DFT results

* CsPrS2 [R-3m, rhombohedral]: BEEF-vdW magnetic moment 0.5 μB/atom
* C10H12Br2CuN4O2 [P-1], at 4 GPa: BEEF-vdW magnetic moment 0.0 μB/atom
* Sr2NiSO6 [I4/m]: HSE06 hybrid DFT magnetic moment 0.2 μB/atom
* Mn4N [Pm-3m, cubic]: HSE06 hybrid DFT magnetic moment 3.1 μB/atom [experiment: saturation moment per atom 0.2 μB]
* F6MoPb [P312, trigonal]: DFT-LDA magnetic moment 0.2 μB/atom
* Co3Pt5 [Pmm2, orthorhombic]: MS0 magnetic moment 0.9 μB/atom
* CrN4NbTi2 [C2/m, monoclinic]: OFR2 magnetic moment 0.2 μB/atom
* Bi2FeO6Ti [R-3, rhombohedral], +3% biaxial strain in (0001), no Poisson relaxation: LDA+U magnetic moment 0.4 μB/atom
* Fe5MnPt2 [Pmmm, orthorhombic]: DFT (PBEsol) magnetic moment 2.1 μB/atom
* C2MnW [P6_3/mmc, hexagonal], using the MnWN2 cell parameters: HSE06 hybrid DFT magnetic moment 0.8 μB/atom
* Cu5MnSb [P4/mmm, tetragonal]: DFT-LDA magnetic moment 0.6 μB/atom
* CoTi [Pm-3m, cubic], biaxially strained by -2% in the (110) plane: rev-vdW-DF2 magnetic moment 0.3 μB/atom